Simulation summary

## Zr3Ni4Zn2 (space group C2/m)
r2SCAN meta-GGA results
mean distance from the Zr site to its first shell of neighbours: 2.870 Å

## Zr7Mn2 (space group C2/m)
r2SCAN meta-GGA results
mean distance from the Zr site to its first shell of neighbours: 3.148 Å

## Zr2SnS4Te2 (space group Cm)
r2SCAN+rVV10 results
mean distance from the Zr site to its first shell of neighbours: 2.685 Å